{"compound": "TaNiPd4Au4", "space_group": "Cmmm", "method": "r²SCAN", "shear modulus G [GPa]": 44, "tensile modulus [GPa]": 122}
{"compound": "orthorhombic Th3As5S", "space_group": "#59", "method": "r²SCAN", "shear modulus G [GPa]": 47, "tensile modulus [GPa]": 122}
{"compound": "KTeF5", "space_group": "P4/nmm", "method": "r²SCAN", "shear modulus G [GPa]": 8, "tensile modulus [GPa]": 20}
{"compound": "hexagonal scandium ruthenium telluride (Sc6RuTe2)", "space_group": "#189", "method": "DFT-LDA", "shear modulus G [GPa]": 40, "tensile modulus [GPa]": 103}
{"compound": "tetragonal Rh6InAl4Sn intermetallic", "space_group": "#123", "method": "r²SCAN", "shear modulus G [GPa]": 88, "tensile modulus [GPa]": 229}
{"compound": "Lu3Mg2GaHf2O12", "space_group": "I41/acd", "method": "r²SCAN", "shear modulus G [GPa]": 79, "tensile modulus [GPa]": 203}
{"compound": "cubic nickel scandium oxide (Ni2Sc2O7)", "space_group": "#227", "method": "r²SCAN", "shear modulus G [GPa]": 138, "tensile modulus [GPa]": 347}
{"compound": "rhombohedral aluminum molybdenum oxide (Al3MoO6)", "space_group": "#146", "method": "r2SCAN+U", "shear modulus G [GPa]": 123, "tensile modulus [GPa]": 314}
{"compound": "hexagonal AgPo", "space_group": "#194", "method": "r²SCAN", "shear modulus G [GPa]": 12, "tensile modulus [GPa]": 33}
{"compound": "rhombohedral copper iridium oxide (CuIrO2)", "space_group": "#166", "method": "r²SCAN", "shear modulus G [GPa]": 44, "tensile modulus [GPa]": 124}
{"compound": "inverse spinel CuFe2O4", "space_group": "Imma", "lab value": "CuFe2O4 (phase not stated): Young's modulus 150 GPa (298 K, approximate)", "method": "r²SCAN", "shear modulus G [GPa]": 65, "tensile modulus [GPa]": 174}
{"compound": "CuCo5Au6O12", "space_group": "P-31m", "method": "r2SCAN+U", "shear modulus G [GPa]": 69, "tensile modulus [GPa]": 187}
{"compound": "MgMo3S4", "space_group": "P1", "method": "r²SCAN", "shear modulus G [GPa]": 46, "tensile modulus [GPa]": 116}
{"compound": "Ga2TiIr3O12", "space_group": "Cmmm", "method": "r²SCAN", "shear modulus G [GPa]": 104, "tensile modulus [GPa]": 273}
{"compound": "BeSc2GeS6", "space_group": "P21/c", "method": "r²SCAN", "shear modulus G [GPa]": 23, "tensile modulus [GPa]": 58}
{"compound": "monoclinic vanadium tungsten oxide (V2W4O17)", "space_group": "#12", "method": "r²SCAN", "shear modulus G [GPa]": 39, "tensile modulus [GPa]": 89}
{"compound": "orthorhombic Ba4Hf4O11(O2)", "space_group": "#71", "method": "r²SCAN", "shear modulus G [GPa]": 102, "tensile modulus [GPa]": 254}
{"compound": "orthorhombic Ba3Y2Ag2O5Te2", "space_group": "#36", "method": "r²SCAN", "shear modulus G [GPa]": 32, "tensile modulus [GPa]": 84}
{"compound": "Sc6Al4B9", "space_group": "P-3m1", "method": "r²SCAN", "shear modulus G [GPa]": 95, "tensile modulus [GPa]": 228}
{"compound": "orthorhombic lithium zinc aluminum oxide (LiZn2AlO4)", "space_group": "#31", "method": "r2SCAN+rVV10", "shear modulus G [GPa]": 50, "tensile modulus [GPa]": 132}
{"compound": "cubic magnesium nickel oxide (Mg6NiO8)", "space_group": "#225", "method": "r2SCAN+U", "shear modulus G [GPa]": 116, "tensile modulus [GPa]": 279}
{"compound": "tetragonal cesium iridium gallium antimonide (CsIrGa4Sb2)", "space_group": "#123", "method": "r²SCAN", "shear modulus G [GPa]": 18, "tensile modulus [GPa]": 47}
{"compound": "V3FePt2", "space_group": "P4/mmm", "method": "r²SCAN", "shear modulus G [GPa]": 95, "tensile modulus [GPa]": 245}
{"compound": "orthorhombic ordered MgTe0.25Se0.75", "space_group": "#31", "method": "r2SCAN+rVV10", "shear modulus G [GPa]": 16, "tensile modulus [GPa]": 43}